Al3NiTa2 (P63/mmc, #194), external pressure of 20 GPa
functional: vdW-DF-cx
volume: 13 Å³/atom

Al4NbSc (F-43m, #216)
functional: PET-OMat-S (machine-learned potential)
volume: 17 Å³/atom

AlN3ScY (P3m1, #156)
functional: PET-OMAD-S (machine-learned potential)
volume: 11 Å³/atom

Al3AsIn2P4 (R3m, #160)
functional: HSE12s
volume: 23 Å³/atom

CrNi4 (I4/m)
functional: MS-B86bl
volume: 10 Å³/atom

Ag3BiTe4 (I-42m, #121)
functional: HSE06
volume: 34 Å³/atom

Al2InP3 (Imm2, #44)
functional: PET-OMAD-S (machine-learned potential)
volume: 22 Å³/atom

Hg6S5Se (C222, #21)
functional: PBEsol
volume: 26 Å³/atom